Calculated properties

r2SCAN meta-GGA predicts that BiYSb2O8 (C2) has a mass per unit volume of 7.17 g/cm³, an E_compound − E_competing phases of 58 meV per atom and a cohesion energy of 4.87 eV per atom.
r2SCAN+rVV10 gives Ta3CsTe3 (Immm) a degree of current spin polarization (negative when minority-spin dominated) of 0.0 %, an rms Fermi velocity of 9.81 10⁵ m/s, a minimum directional plasma frequency of 0.09 eV, a resistivity–MFP product of 46.7 10⁻¹⁶ Ω m², a minimum ρλ over the transport axes of 29.5 10⁻¹⁶ Ω m² and a maximum Drude plasma frequency of 4.11 eV.
r2SCAN with spin-orbit coupling gives InRb2SbO3 (R3m) an αR (CBM, r2SCAN) of 0.11 eV Å and a valence-band-edge valley splitting calculated with r²SCAN of 0.000 meV.
r2SCAN meta-GGA gives NiYP (P6_3/mmc) a net magnetization of 0.00 Bohr magnetons per atom.
r2SCAN meta-GGA gives MnLiS2 (P4/mmm) a V/N of 15.6 Å3/atom.
r2SCAN meta-GGA gives Na2SiN2 (Ibam) a cohesion energy of 4.03 eV per atom.
evGW0 predicts that KSbO2 (Pbcm) has a computed bandgap energy of 4.91 eV.
HSE06 hybrid DFT gives LiAgSe (F-43m) a computed minimum direct band gap of 1.20 eV.
DD-r2SCANH with spin-orbit coupling predicts that TlSr2NbO6 (P21/c) has a DD-r²SCANH Eg(min. direct) − Eg(fundamental) of 0.39 eV.
r2SCAN meta-GGA gives GaGeSe (P-3m1) a CBM effective mass of 0.11 mₑ.
r2SCAN meta-GGA predicts that Ti3N (P6322) has a computed bandgap energy of 0.00 eV.
DFT (PBEsol) predicts that Al3GaBa (I4mm) has a mass per unit volume of 4.29 g/cm³ and a density of states at the Fermi level of 0.27 per eV per atom.
r2SCAN meta-GGA predicts that ZnSr2P2 (Ibam) has a mass per unit volume of 4.01 g/cm³, an E_compound − E_competing phases of -58 meV per atom and a cohesion energy of 3.48 eV per atom.
r2SCAN meta-GGA gives LiTi2N3 (Cmcm) a computed minimum direct band gap of 0.14 eV.
r2SCAN meta-GGA gives MoCsAsO6 (Pnma) a mass per unit volume of 5.38 g/cm³, an E_compound − E_competing phases of 28 meV per atom and a cohesion energy of 4.75 eV per atom.
r2SCAN meta-GGA gives YPd2Sn (Fm-3m) a net magnetization of 0.00 Bohr magnetons per atom.
r2SCAN, of the electrons alone, at long wavelengths gives KOCN (Ima2) a real part of the refractive index of 1.514 and a n_max − n_min of 0.124.
r2SCAN meta-GGA predicts that Ga2In2Ba (I4/mmm) has a V/N of 25.9 Å3/atom.
DFT-LDA predicts that Cu2SrO2 (I4_1/amd) (compare: mixture) has a LDA equilibrium volume of 13.70 Å3/atom and a LDA formation energy of -1.579 eV per atom.
r2SCAN meta-GGA predicts that Hf2TaN3 (R3m) has a net magnetization of 0.00 Bohr magnetons per atom.
Boltzmann equation in r2SCAN gives PtBaSe2 (P4/mbm) (temperature: 300) an average κL at 300 K (BTE, r2SCAN) of 3.30 W/(m·K).
r2SCAN meta-GGA predicts that a Ti5La5NaO18(11-20) slab (R3) has a surface energy σ of 1.21 J m⁻².
isotropic Eliashberg theory in r2SCAN gives Pb2TlLa (P4/mmm) a superconducting transition temperature from isotropic Eliashberg theory of 0.1 K.
r2SCAN+rVV10, averaged at 300 K predicts that AsTeI (P3m1) has a mean hole effective mass mh* of 0.59 mₑ.